First-principles data

DFT-r2SCAN predicts that intermetallic LaRhPd2Al4 [R-3m, no. 166] has an imaginary part of the dielectric constant due to interband transitions at 3 eV of 9.3 and an imaginary part of the dielectric constant due to interband transitions at 5 eV of 7.8. DFT-r2SCAN gives intermetallic SrAg2ZnGa [Imm2, no. 44] an imaginary part of the dielectric constant due to interband transitions at 3 eV of 4.5 and an imaginary part of the dielectric constant due to interband transitions at 5 eV of 4.1.